Mg2Nb2O7 (space group C2/m) was studied in DFT-r2SCAN, where its average nearest-neighbor distance at the 5-coordinate Nb site equals 1.943 angstrom.